| Formula | Space group | Theory | Remark | net magnetic moment μ [Bohr magnetons per atom] |
|---|---|---|---|---|
| Au1 Cl4 Ga1 | No. 2 | rev-vdW-DF2 | - | 0.00 |
| zircon-type titanium orthosilicate | - | r2SCAN | - | 0.00 |
| Fe3 O6 V1 | No. 33 | HSE06 | - | 0.30 |
| P3 Sc2 | No. 31 | r2SCAN | - | 0.00 |
| Cu2 Gd1 Si2 | No. 139 | PBE | - | 0.00 |
| Ge4 Hf1 Ta3 Yb1 | No. 4 | r2SCAN | - | 0.00 |
| Cs2 I6 In1 Sb1 | No. 225 | r2SCAN+rVV10 | - | 0.00 |
| RbFe4Pa3O12 | Amm2 | r2SCAN+U | - | 0.00 |
| Cu3 Fe1 S8 | No. 10 | PBE | - | 0.00 |
| Cl5 Co1 W1 | No. 160 | r2SCAN+U | - | 0.00 |
| Ge1 Li3 Rh1 | No. 160 | r2SCAN+rVV10 | - | 0.00 |
| Ti6O | C2/m | PBE | - | 0.00 |
| Rb2CuSbBr6 | Fm-3m | HSEsol | - | 0.00 |
| Hf1 Ni1 Zr1 | No. 62 | r2SCAN | - | 0.00 |
| AgNbSe2 | P63/mmc | r2SCAN | - | 0.00 |
| La1 O4 Sr1 Ti1 | No. 42 | r2SCAN+U | - | 0.00 |
| double perovskite cesium sodium scandium chloride | - | r2SCAN | - | 0.00 |
| B2 Fe1 O4 | No. 7 | r2SCAN+U | - | 0.00 |
| calcium tetraboride | No. 127 | PBE | - | 0.00 |
| F6 Ge1 Hg2 | No. 2 | r2SCAN+rVV10 | - | 0.00 |
| elpasolite K₂LiScF₆ | - | HSE06 | - | 0.00 |
| Ag1 La1 S1 | No. 129 | r2SCAN | - | 0.00 |
| Au1 Cs3 Ge2 Pb2 | No. 59 | r2SCAN+rVV10 | - | 0.00 |
| ZrGeSi | Cmcm | r2SCAN | - | 0.00 |
| Li8Sm3Hg5 | C2 | r2SCAN | 4f moments left out | 0.00 |
| B2 Nb1 Si1 Zr4 | No. 140 | r2SCAN | - | 0.12 |
| Ba1 Cs4 Eu1 Te4 | No. 23 | PBE | - | 0.70 |
| KLaGeS4 | P21 | PBE | - | 0.00 |
| HfGeTe3 | C2/m | r2SCAN+rVV10 | - | 0.00 |
| vanadium(III) oxyfluoride | No. 14 | r2SCAN+U | - | 0.67 |
| Fe2 N4 Na1 V1 | No. 31 | r2SCAN | - | 0.00 |
| Ba2 Fe1 O6 U1 | No. 225 | PBE | - | 0.48 |